Si2H6 on CH3-covered, Si-terminated TaSi2(10-12) (CH3 coverage 7.9 nm⁻²), lateral cell area: 1.53 nm² by optB88-vdW//rev-vdW-DF2 (remark: the same calculation in rev-vdW-DF2 missed its lab check on clean surfaces; the surface itself rearranges; an adsorbed state may be short-lived; it may split as it lands; the layer has a lower arrangement that the search missed) → adsorption energy (negative if bound) -0.40 eV